First-principles data

We ran r2SCAN on HfZn2Ge2 [#63] and found that its single-crystal elastic constant C11 is 209 GPa, its single-crystal elastic constant C12 is 77.5 GPa, its single-crystal elastic constant C13 is 70.2 GPa, its single-crystal elastic constant C22 is 146 GPa, its single-crystal elastic constant C23 is 77.7 GPa and its single-crystal elastic constant C33 is 208 GPa.

When CaAlTeO6 [#163] is calculated with r2SCAN, the m(O) is 0.15 μ_B.

We ran r2SCAN on YTaPd6 [#123] and found that its orbital-resolved DOS at E_F for Y 4d (eV⁻¹ per Y atom) is 0.043, its orbital-resolved DOS at E_F for Ta 5d (eV⁻¹ per Ta atom) is 1.52 and its orbital-resolved DOS at E_F for Pd 4d (eV⁻¹ per Pd atom) is 0.11.

We ran r2SCAN+rVV10 on Cs2CaAt2Cl2 [#139] and found that its hole eff. mass (ab plane) is 1.5 m_0 and its c-axis hole effective mass is 4.2 m_0.